DFT results

crystal, symmetry, theory, result
Ba2 Ni3 O8 Zr2, I4/mmm, MACE-MPA-0 (machine-learned potential), wavenumber of the lowest-lying optical phonon at the Brillouin zone centre (negative if imaginary) -162.5 1/cm
Ca3Ru2O7, I4/mmm, SevenNet-0 (machine-learned potential), volume per atom 12.7 A^3/atom